Computed values

Al(C₂H₅)₂Cl(ads) → Al(C₂H₅)Cl(ads) + C₂H₅(ads) on mixed-terminated (Al/Co) CoAl(110) by r2SCAN+rVV10//rev-vdW-DF2 (remark: this method puts whole depositions too far uphill; the slab's lower magnetic state isn't used) → reaction energy at infinite separation of the adsorbed species -0.72 eV
reaction Rh(acac)2* → Rh(acac)* + acac* on Si-terminated MnP-type RhSi(011) (axes b < a < c), acac: acetylacetonate by rev-vdW-DF2 (remark: this method puts whole depositions too far uphill) → reaction energy at infinite separation of the adsorbed species -0.90 eV
a-HfO₂ slab with 6.7 surface OH per nm², reaction O-H* + Hf(MeCp)2Me(OMe) → O-Hf(MeCp)2(OMe)* + CH4 (Hf(MeCp)2Me(OMe) = methoxo(methyl)bis(methylcyclopentadienyl)hafnium) at a full inhibitor layer of trimethoxy(propyl)silane (bound by Si(nPr)(OMe)3 + H* → SiC5H13O2* + CH4O; 2.5 per nm²), less one molecule per cell,, surface cell area 1.19 nm² by r2SCAN+rVV10 (remark: not checked against measurements; one patch of a glass that a learned potential made) → energy of the adsorbed products relative to the separated reactants -1.27 eV, overall reaction energy, separated reactants to separated products -1.31 eV
hydroxylated monoclinic ZrO₂ (1̄11) surface with a bridging OH density of 4.5 nm⁻², reaction MoCl5 → MoCl4* + Cl* at a full inhibitor layer of butylphosphonic acid (bound by BuPO3H2 + OH* → PC4H10O3* + H2O; 4.5 per nm²), less one molecule per cell,, surface cell area 1.33 nm² by optB88-vdW//r2SCAN+rVV10 (remark: not checked against measurements; a product has no bond to the surface, and might desorb; a surface atom is drawn up, over an unknown barrier; the reference layer relaxed to a lower form) → energy of the adsorbed products relative to the separated reactants -1.66 eV
splitting of CHCHCHCHCHCHCC* into co-products CHCHCHCC* and CHCHCH* on the (111) face of copper by r2SCAN+rVV10//rev-vdW-DF2 (remark: not checked against measurements) → reaction energy at infinite separation of the adsorbed species 1.20 eV
reaction Ru(CH3)Cp(CO)* → Ru(CH3)(Cp)* + CO* on Ru(0001) by RPBE//rev-vdW-DF2 (remark: this method puts whole depositions too far uphill) → reaction energy at infinite separation of the adsorbed species -0.22 eV
dissociation of adsorbed SiHF₂ into adsorbed SiHF and adsorbed F on the Si-terminated (021) surface of C49-TiSi₂ (indexed with a < c < b) by RPBE//rev-vdW-DF2 (remark: not checked against measurements) → reaction energy at infinite separation of the adsorbed species 0.12 eV
TiH(CH₃)Cl₂(ads) → Ti(CH₃)Cl₂(ads) + H(ads) on Al-terminated γ-TiAl(110) by rev-vdW-DF2 (remark: this method puts whole depositions too far uphill) → reaction energy at infinite separation of the adsorbed species 0.00 eV
a-SiCN:H with 39 at.% H (modeled as Si₃₆N₂₂C₂₈H₅₄), reaction Si-C + CH3OH → Si-OCH3 + H-C of one molecule with one Si-C bond, one representative site, d(Si–C) = 1.87 Å, attacked Si bound to 1 N + 3 C, leaving C to 2 H + 2 Si, ∠Si–C–X = 105°, 113°, 117° by rev-vdW-DF2 on r2SCAN+rVV10 geometries (remark: the same calculation in r2SCAN+rVV10 missed its lab check on reaction energies; the glass is a bond-switching model) → ΔEr with respect to the isolated gas molecule and the empty glass host (exothermic if < 0) 0.34 eV
H atom transfer from adsorbed HN(CH₃)₂ to the Al-terminated Al₃Ti(110) surface, leaving N(CH₃)₂* by optB88-vdW//rev-vdW-DF2 (remark: not checked against measurements) → reaction energy at infinite separation of the adsorbed species -0.18 eV
reaction MoHCp2* → MoH(Cp)* + (Cp)* on Si-terminated Mo3Si(110) by RPBE//rev-vdW-DF2 (remark: this method puts whole depositions too far uphill) → reaction energy at infinite separation of the adsorbed species -1.24 eV
OH/H₂O-terminated AlN(0001) (3:1 ratio, all topmost Al sites occupied), etch step *Al + *OH + HF(g) + NH3(g) → *Al-F + H2O(g) + NH3(g) (HF turning OH into H2O, with NH3 as the proton's relay), cell area 1.00 nm² by HSE06-D3(BJ)//r2SCAN+rVV10 (remark: not checked against measurements; the polar slab has an unscreened field; the surface is metastable, as it has a lower form) → net energy change from separated reactants to separated products at the best site located -0.47 eV
a-SiO₂ slab with 4.1 surface OH per nm², reaction O-[C4H12NSi]* + MoO2Cl2 → O-MoOCl2(O[C4H12NSi])* at a full inhibitor layer of bis(dimethylamino)dimethylsilane (bound by SiMe2(NMe2)2 + H* → SiC4H12N* + C2H7N; 2.1 per nm²), less one molecule per cell,, surface cell area 1.45 nm² by rev-vdW-DF2//r2SCAN+rVV10 (remark: not checked against measurements; one patch of a glass that a learned potential made; the reference layer relaxed to a lower form; the slab has a lower form) → energy of the adsorbed products relative to the separated reactants -0.22 eV
splitting of CH₂CH* into co-products CH₂* and CH* on the (111) face of nickel by r2SCAN+rVV10//rev-vdW-DF2 (remark: not checked against measurements) → reaction energy at infinite separation of the adsorbed species 0.16 eV
conversion of adsorbed CH₃NC(CH₃)NCH and adsorbed oxygen into adsorbed CH₃NC(CH₃)NC and adsorbed OH on Rh(111) by r2SCAN+rVV10//rev-vdW-DF2 (remark: not checked against measurements; the slab's lower magnetic state isn't used) → reaction energy at infinite separation of the adsorbed species 0.02 eV
Si(100)-(2×1) with H-Si-Si-H surface dimers (one H per dimer atom), reaction PCl3 → PCl2* + Cl*, surface cell area 1.18 nm² by r2SCAN+rVV10 (remark: not checked against measurements) → ΔE, separated reactants → adsorbed products, annealed surface -0.92 eV
a-SiC:H with 42 at.% H (modeled as Si₄₀C₄₄H₆₀), reaction Si-Si + HF → Si-F + H-Si of one molecule with one Si-Si bond, attack at Si bearing 3 C and 1 Si, leaving Si bearing 3 C and 1 Si at 101°, 110° and 119° to the reacting bond, one 2.47 Å bond chosen for low transition-state energy by r2SCAN on r2SCAN+rVV10 geometries (remark: the same calculation in r2SCAN+rVV10 missed its lab check on reaction energies; the glass is a bond-switching model) → ΔEr with respect to the isolated gas molecule and the empty glass host (exothermic if < 0) -0.99 eV
the reaction MoH(CO)2* → Mo(CO)2* + H* on Mo(110) by r2SCAN+rVV10//rev-vdW-DF2 (remark: this method puts whole depositions too far uphill) → reaction energy at infinite separation of the adsorbed species 0.03 eV
H atom transfer from adsorbed COH to the Si-terminated Mo₅Si₃(110) surface, leaving CO* by rev-vdW-DF2 (remark: not checked against measurements) → reaction energy at infinite separation of the adsorbed species -0.81 eV
the reaction Al(Me-amd)I* → AlI* + Me-amd* on Al/Sc-terminated Al3Sc(111), Me-amd: N,N'-dimethylacetamidinate by optB88-vdW//rev-vdW-DF2 (remark: this method puts whole depositions too far uphill) → reaction energy at infinite separation of the adsorbed species 0.20 eV
I atom transfer from adsorbed SiF₃I to the Si-terminated NiSi₂(111) surface, leaving SiF₃* by RPBE//rev-vdW-DF2 (remark: not checked against measurements) → reaction energy at infinite separation of the adsorbed species -0.87 eV
dissociation of adsorbed SiHOCH₃ into adsorbed CH₃O and SiH on the Si-terminated TaSi₂(101̄2) surface by RPBE//rev-vdW-DF2 (remark: not checked against measurements; the surface itself rearranges) → reaction energy at infinite separation of the adsorbed species -0.23 eV
reaction MoH2(Cp)* → MoH2* + (Cp)* on Mo/N-terminated β-Mo2N(001) by r2SCAN+rVV10//rev-vdW-DF2 (remark: this method puts whole depositions too far uphill) → reaction energy at infinite separation of the adsorbed species 0.69 eV
SiF₂N(CH₃)₂(ads) → SiFN(CH₃)₂(ads) + F(ads) on NiSi(111) with mixed Ni/Si termination by r2SCAN+rVV10//rev-vdW-DF2 (remark: not checked against measurements; the surface itself rearranges) → reaction energy at infinite separation of the adsorbed species -0.35 eV
reaction Si2H6* → 2 SiH3* on Si-terminated tetragonal MoSi2(112) precovered with 16.9 Si per nm², supercell area of 1.24 nm² by r2SCAN+rVV10//rev-vdW-DF2 (remark: not checked against measurements; the surface itself rearranges; the layer rearranges into a lower form than its reference; the layer has a lower arrangement that the search missed) → reaction energy at infinite separation of the adsorbed species -1.66 eV
conversion of adsorbed Ti(NH₃)I₂ to adsorbed Ti(NH₂)(HI)I on the N/Ti-terminated TiN(100) surface by RPBE//rev-vdW-DF2 (remark: this method puts whole depositions too far uphill) → reaction energy at infinite separation of the adsorbed species 1.24 eV
model ruthenium native oxide, disordered RuO₂ on Ru(0001), OH density 3.8 per nm², reaction Ru(tmm)(CO)3 → Ru(tmm)(CO)2* + CO (Ru(tmm)(CO)3 = tricarbonyl(trimethylenemethane)ruthenium) at a full inhibitor layer of aniline (bound by aniline + OH* → C6H6N* + H2O; 3.8 per nm²), less one molecule per cell,, surface cell area 1.57 nm² by r2SCAN+rVV10 (remark: not checked against measurements; one patch of a glass that a learned potential made) → overall reaction energy, separated reactants to separated products 0.48 eV
H atom transfer from adsorbed CH₂C(CH)NCH to the Si-terminated CoSi₂(111) surface, leaving CHC(CH)NCH* by RPBE//rev-vdW-DF2 (remark: not checked against measurements) → reaction energy at infinite separation of the adsorbed species 0.45 eV
the reaction Ni(iPr-dad)2* → Ni(iPr-dad)* + iPr-dad* on Ni-terminated δ-Ni2Si(100) (axes b < a < c), iPr-dad: 1,4-diisopropyl-1,4-diazabutadiene by RPBE//rev-vdW-DF2 (remark: this method puts whole depositions too far uphill) → reaction energy at infinite separation of the adsorbed species -1.59 eV
amorphous Si₃N₄, surface groups: 4.3 NH₂/nm² + 4.3 NH/nm², reaction N-H* + SiHCl3 → N-SiHCl2* + HCl, surface cell area 1.16 nm² by ωB97M-V//r2SCAN+rVV10 with a CCSD(T) cluster correction (remark: not checked against measurements; its edge-sharing tetrahedra may be unusually reactive; one patch of a glass that a learned potential made; the slab has a lower form) → overall reaction energy, separated reactants to separated products -0.23 eV
InN(101̄0) clean surface, reaction Sc (adatom) + In (top layer) → Sc (top layer) + In (adatom) (an adatom's exchange into the top layer), 1.61 nm² supercell by HSE06-D3(BJ)//r2SCAN+rVV10 (remark: not checked against measurements; its electronic state is in doubt) → reaction energy (negative = exothermic) -1.80 eV
the reaction AlH2F* → AlH2* + F* on Al/Ir-terminated IrAl(110) by rev-vdW-DF2 (remark: this method puts whole depositions too far uphill; a bond is so stretched that an adsorbate may be little more than its pieces) → reaction energy at infinite separation of the adsorbed species 1.40 eV